w-AlN, nearest-neighbor Hᵢ–Mg_Al pair, charge -1, spin 1/2, about Cs symmetry, nucleus: Al with 4 N at 1.84 to 1.91 Å, 3.9 Å from the atom with the most spin, mean of 2 alike; HSE06 (remark: this charge is never the stable one; the isotropic part lacks core polarization); isotropic component of the aluminum-27 hyperfine interaction 41.8 MHz; axial part b of the aluminum-27 hyperfine interaction (A∥ = A_iso + 2b) 3.84 MHz
alpha-Al2O3 (R-3c), interstitial Ta, charge +1, spin 1, about S6 symmetry, nucleus: Al with 6 O at 1.83 to 1.98 Å, 3.69 Å from the atom with the most spin, mean of 6 alike; r2SCAN on HSE06 geometries (remark: the isotropic part lacks core polarization); isotropic component of the aluminum-27 hyperfine interaction 6.93 MHz; axial part b of the aluminum-27 hyperfine interaction (A∥ = A_iso + 2b) 0.61 MHz